First-principles data

Task: estimate the PET-OMAD-S (machine-learned potential) result for HfNb2CN2 (I4mm).
Answer: cell volume per atom 11 A^3/atom

Q: What does r2SCAN give for Zr₃TaN₂ (No. 63)?
A: The cell volume per atom is 15 A^3/atom.